Computed values

At the LAK on r²SCAN geometries level, an O atom (bonded to 1 In and 3 Zn; 2.88 Å from the defect) at interstitial H (charge -1; as H on metal; nearest metals Zn at 1.7 Å, Zn at 1.9 Å, Zn at 2.3 Å, Zn at 2.6 Å and Zn at 3.1 Å) in amorphous In-Zn oxide (In:Zn = 1:5) (remark: such values missed their lab check; a learned potential made the glass; usually not the lowest form at this charge) shows a quadrupole coupling C_Q of ¹⁷O of -2.65 MHz.